First-principles data

DFT (PBEsol) predicts that Hf3ZrO8 in P-42m (-1% uniaxial strain along [001]) has a computed bandgap energy of 4.2 eV.
HSE06@PBE gives BiSbCl in Cm, no. 8 a computed Eg^dir of 0.562 eV.